crystal, space group, system, theory, remark, valence band maximum below the vacuum level [eV]
TiVO4, Pmma, "(001) facet, 9.4 Å film", HISS, -, 7.25
tetragonal cesium pertechnetate, -, "(100) facet, 9.0 Å film", GGA-PBEsol, -, 7.31
Bi2Sb4S4Te5, -, "Sn substituting for Bi (next to 2 S and 4 Te) in a sheet, 1 in 4", HISS, doubtful, 5.41
B7N4P3, Cm, "ultrathin sheet, 2 layers", rVV10, doubtful, 4.50
K3NbSe2Te2, Fmm2, "(110) facet, 12.1 Å film", r2SCAN+D3(BJ), -, 5.39
AlGeTe3, P-31m, "ultrathin sheet, 1 layer", r²SCAN, -, 5.49
AlB2P2As, I-4m2, "(100) facet, 3.4 Å film", PBEsol+D3(BJ), -, 4.98
Cd3HgTe4, P3m1, "(11-20) facet, 4.6 Å film", HISS, -, 6.16
Ca5ZnO6, C2/m, "(010) facet, 5.0 Å film", vdW-DF3-opt2, -, 3.33
InGa5Se5S, Cm, "ultrathin sheet, 2 layers", r2SCAN+D3(BJ), doubtful, 5.63
YO2, C2/m, "(010) facet, 9.3 Å film", vdW-DF2, -, 4.40
Cs2Tl3Cl5, C2/m, "(010) facet, 6.8 Å film", HSE, -, 5.30